Computed values

the reaction of adsorbed Al(CH3CH(CH2)CH3) with adsorbed H to form adsorbed Al and adsorbed CH3CH(CH3)CH3 on the Al/Sc-terminated Al3Sc(111) surface was studied in rev-vdW-DF2, where its TS Al···C distance (bond cleavage) equals 2.23 Å, its C-H bond length in the transition state (forming bond) equals 1.54 Å, its magnitude of the imaginary vibrational wavenumber at the saddle point, slab kept rigid equals 1368 cm-1 and its zero-point energy correction to the forward activation energy equals -0.04 eV.

Al(CH3)BrCl* → AlBrCl* + CH3* on Al-terminated Al3Ta(110) was studied in rev-vdW-DF2 (remark: the saddle has no imaginary mode on a rigid slab), where its TS Al···C distance (bond cleavage) equals 3.57 Å, its net Bader charge on the adsorbate in the activated complex equals -1.29 e and its zero-point energy correction to the forward activation energy equals -0.03 eV.